Formula, Space group, Theory, Remark, Result
Pb2GeTe2F2, P-4m2, BLYP, -, reciprocal of the direction-averaged inverse hole effective mass 1.386 m_0
CsNbO3, "P4mm, No. 99", OFR2, doubtful, reciprocal of the direction-averaged inverse hole effective mass 1.637 m_0
CsCdTlCl6, P312, rev-vdW-DF2, doubtful, reciprocal of the direction-averaged inverse hole effective mass 7.275 m_0
ordered VI0.75Br1.25, "Cm, No. 8", rVV10, not the ground state; doubtful, reciprocal of the direction-averaged inverse hole effective mass 2.826 m_0
BaAlGaB2O7, "R3, No. 146", MGGAC, doubtful, reciprocal of the direction-averaged inverse hole effective mass 6.134 m_0
Cs3La3TeS5, Cm, DFT (LDA), doubtful, reciprocal of the direction-averaged inverse hole effective mass 1.377 m_0
Cs2NaTaTe4, I-42m, TM, -, reciprocal of the direction-averaged inverse hole effective mass 0.797 m_0
LiNaAlGaS4, "I-4, No. 82", TM, -, reciprocal of the direction-averaged inverse hole effective mass 0.729 m_0; LiNaAl2S4–LiNaGa2S4 mixing energy (I-4 endmembers as reference) 1.557 meV atom⁻¹